Simulation summary

formula & symmetry & system & method & result \\
\hline
barium zirconium borate (BaZr(BO$_3$)$_2$) & #167 & - & r²SCAN & frequency of the most intense IR-active phonon 1232 1/cm; IR intensity of the most intense mode 7118 km/mol; total intensity of the IR-active modes 11291 km/mol; highest polar longitudinal optical phonon frequency 1400 1/cm \\
molybdenum ditelluride (MoTe$_2$) & #11 & - & r2SCAN+rVV10 & mean on-site force constant Φ$_{ii}$ of Mo 249 N/m; mean on-site force constant Φ$_{ii}$ of Te 137 N/m \\
Ba1 F7 W1 & #11 & - & r2SCAN+U & W–F nearest-neighbor distance 1.92 angstrom; Ba–F nearest-neighbor distance 2.64 angstrom \\
TiO2-II & Pbcn & - & r²SCAN & large-polaron binding energy for holes 225 meV; Fröhlich binding energy for electrons 235 meV \\
Ca3 N7 P3 & #13 & n-type conduction & HSE06 with spin–orbit coupling & largest ratio of power factor to scattering time at 300 K 11 ×10¹⁰ W/(m K² s); largest ratio of power factor to scattering time at 600 K 22 ×10¹⁰ W/(m K² s); largest ratio of power factor to scattering time at 900 K 27 ×10¹⁰ W/(m K² s) \\
O6 Sb1 Sr2 Y1 & #148 & - & r²SCAN & electron Fröhlich coupling constant 2.40; polaron binding energy E$_{pol}$ (electron) 136 meV; effective mass of the electron polaron 0.69 m₀; Frohlich coupling strength for holes 6.93; average energy of the polar longitudinal-optic modes 55 meV \\
K2Li14Pb3O14 & Immm & at 300 K & r²SCAN & lattice contribution to the thermal conductivity along a within one grain of size 100 nm 1.8 W/(m K); b-axis lattice thermal conductivity of a single 100 nm grain 1.6 W/(m K); c-axis κ$_{ph}$ within one 100 nm crystallite 1.6 W/(m K) \\
Br1 Cr1 O3 Sr2 & #129 & - & r2SCAN+U+rVV10 & average Sr vibrational frequency ω$_{av}$ 145 1/cm; average Cr vibrational frequency ω$_{av}$ 309 1/cm; average O vibrational frequency ω$_{av}$ 390 1/cm; average Br vibrational frequency ω$_{av}$ 112 1/cm \\